First-principles data

amorphous Ga-Zn-O with Ga:Zn = 1:2, Zn atom (neighbours O at 1.89, 1.92, 2.04 and 2.06 Å; nearest metal Zn at 2.51 Å; 1.93 Å from the defect) at an O vacancy (charge +2; the missing O was bonded to 1 Ga and 2 Zn; nearest metals Zn at 1.9 Å, Ga at 2.2 Å, Zn at 2.6 Å, Ga at 3.2 Å and Ga at 3.9 Å) | LAK ΔSCF on r2SCAN geometries (remark: not checked against measurements; a learned potential made the glass; includes a lasting rearrangement of the glass; without the cell's charged background, about 0.2 eV higher per unit of positive charge) | Zn 2p core-level binding energy shift relative to the Zn average in the defect-free film: 0.53 eV
m-HfO2, Hf-site Si neighboring Hf-site Sr (Si_Hf–Sr_Hf), charge -1, spin 1/2, about C1 symmetry, nucleus: Hf with 7 O at 2.05 to 2.23 Å, 2.16 Å from the atom with the most spin | r2SCAN on HSE06 geometries (remark: this charge is never the stable one) | local spin population from Voronoi analysis: -0.005 electrons
gaseous Co(C2Me2)(CO)2(NO)⁻, doublet, anion of: (2-butyne)dicarbonyl(nitrosyl)cobalt | ωB97X-D3(BJ) | zero-point energy correction: 2.939 eV
amorphous In-Ga-O with In:Ga = 1:5, 12 In atoms, pristine, quenched model 3 | r2SCAN (remark: not checked against measurements; a learned potential made the glass) | mean initial-state ΔEB(In 1s) for the 5 sites with In–O coordination number 5 (zero at the mean of all In sites): 0.13 eV | mean initial-state ΔEB(In 1s) for the 7 sites with In–O coordination number 6 (zero at the mean of all In sites): -0.10 eV
cubic diamond (C), substitutional Mg atom neighboring a substitutional Sn atom (Mg_C–Sn_C), charge -1, spin 1/2, about C1 symmetry, nucleus: C with 4 C at 1.51 to 1.55 Å, 2.26 Å from the atom with the most spin | r2SCAN on HSE06 geometries | local spin population from Voronoi analysis: 0.021 electrons
wurtzite AlN with Mg on 12.5% of the cation sites and Hf on 12.5% of the cation sites, with the dopants filling adjacent basal planes in turn, stress-free, Al36Mg6Hf6N48 cell, lowest unconstrained path found for polarization reversal in 48 formula units | r2SCAN+rVV10 (remark: not checked against measurements) | polarization switching barrier: 82.3 meV per formula unit
an O vacancy with added H near the interface of Al2O3 on As-terminated In0.5Ga0.5As(001), 1.8 Å into the amorphous Al2O3 from interface 1, the upper As-terminated (001) face of In0.5Ga0.5As against Al2O3 | HSE06 (remark: one site in one model) | net spin polarization N↑ − N↓ in charge state -1: 0.00 Bohr magnetons | shortest bond distance from the H atom, to a neighbouring Al, charge state -1: 1.754 Å | q_IAO(H), charge state -1: -0.28 e
alpha-Al2O3, O-site Te (Te_O), spin magnetic moments of 0 and 1 μB in charge states 0 and -1, respectively | HSE06 (remark: one charge is never the lowest (negative U); from an extrapolated curve; such values missed their lab check) | E(q = -1, Req of q = 0) − E(q = -1, Req of q = -1): 2.70 eV